Simulation summary

Within vdW-DF2, the (100) surface of TiNbGe (I4/mmm) (11.2 Å film) is found to have an E_vac − E_F of 4.34 eV.

The Cd_{Sn} defect in columbite-type stannic oxide (on 1 of 8 sublattice sites) was studied in LDA (remark: doubtful: it includes the strain energy of another functional's geometry), where its ΔE_sub equals 5.89 eV.

Within HSE06, the Ga_{Ge} defect (3-fold site) in rhombohedral Ge2N4Zr (R3m) (on 1 of 8 sublattice sites) (remark: doubtful: the moment doesn't fit the electron count, so bands are partly filled on this k-mesh) is found to have a calculated width of the largest electronic gap close to E_F of 2.235 eV, a calculated energy gap between occupied and unoccupied states of 0.000 eV, a total magnetic moment per cell of 0.750 Bohr magnetons and a largest atomic spin magnetic moment of 0.059 Bohr magnetons.

Within PET-OMat-S (machine-learned potential), Se substituting for Te (site 3 of 5) in MgHg3ZnTe5 (Cm) (1 in 15) is found to have a ΔE_sub of -0.03 eV.

Within HSE06, monoclinic MnS4Ti2 (C2/m) (remark: doubtful) is found to have a largest atomic spin magnetic moment of 4.382 Bohr magnetons.

Within HSE06, orthorhombic Ag2GeHgS2Se2 (Fmm2) is found to have a calculated VBM–CBM gap of 0.82 eV.

The (1 0 0) surface plane of tetragonal AlCu2Pt (I-4m2) (d_slab = 5.6 Å) was studied in r2SCAN+SOC (remark: doubtful), where its density of states N(E) averaged over approximately E_F ± 0.2 eV equals 0.315 states/eV per atom.

Within HSE06, a (100) film of Zr3Ga3Al (about 10 Å thick (on the ordered crystal's own axes), with In for the outermost Al) is found to have an E_vac − E_F of 3.82 eV.

The (100) surface of Ni3In (I4/mmm) (5.7 Å film) was studied in vdW-DF-C09, where its E_vac − E_F equals 4.55 eV.

The (0 1 0) surface plane of monoclinic AsGa3P2 (Cc) (d_slab = 5.8 Å) was studied in r2SCAN+D4, where its conduction band minimum below the vacuum level equals 4.88 eV.

Within r2SCAN, AgZn2GaS4 (I-42m) is found to have an average volume per atom of 20.5 Å³/atom.

Within DD-r2SCANH, monoclinic La3LuO6 (Pm) is found to have a calculated width of the largest electronic gap close to E_F of 6.112 eV and a calculated energy gap between occupied and unoccupied states of 6.112 eV.

Within r2SCAN, the (1 1 0) surface plane of monoclinic Ca2Hf3O8 (C2/m) (d_slab = 5.5 Å) is found to have a conduction band minimum below the vacuum level of 2.13 eV.

Within PBEsol, In4GaP2As3 (C2) is found to have a Debye temperature (elastic) of 275.5 K.

Within r2SCAN, the Zn_{Ni} defect (site 2 of 2) in tetragonal Al5Ni4Ti (P4/mmm) (on 1 of 16 sublattice sites) is found to have an a-axis length of 2.864 Å, a c-axis lattice parameter of 15.49 Å, an average distance from the impurity site to the 8 nearest atoms of 2.559 Å and a change in average atomic volume of 0.974 %.

cubic CeHg (Pm-3m) was studied in r2SCAN, where its formation energy equals -0.34 eV per atom.

Within PET-OMat-S (machine-learned potential), the Sn_{Ga} defect (site 2 of 3) in trigonal Ga2Sc3Zn (P-3m1) (on 1 of 12 sublattice sites) is found to have a ΔE_sub of 0.14 eV.

tetragonal Al2SrTe4 (I422) was studied in PBEsol, where its calculated width of the largest electronic gap close to E_F equals 1.288 eV and its calculated energy gap between occupied and unoccupied states equals 1.288 eV.

Within optPBE-vdW, the (0 1 0) surface plane of monoclinic FN5Y6 (C2/m) (d_slab = 15.5 Å) (remark: doubtful: it includes the strain energy of another functional's geometry) is found to have a γ_surf of 2.53 J/m².

The (1 0 0) surface plane of tetragonal N4Sc4Ti (I4/m) (d_slab = 13.9 Å) was studied in PBEsol, where its E_vac − E_F equals 2.58 eV.

Within LDA, B2 AlIr (Pm-3m) is found to have a density of states N(E) averaged over approximately E_F ± 0.4 eV of 0.373 states/eV per atom.

monoclinic Ag3RbTe2 (C2/m) was studied in PBEsol, where its formation energy equals -0.36 eV per atom.

The (001) surface of Ti6Ru5Ir (Immm) (6.5 Å film) was studied in HISS, where its density of states N(E) averaged over approximately E_F ± 0.2 eV equals 0.533 states/eV per atom.

A (100) thin film of cobalt distannide (around 13 Å in thickness) was studied in mBEEF, where its density of states N(E) averaged over approximately E_F ± 0.2 eV equals 0.615 states/eV per atom.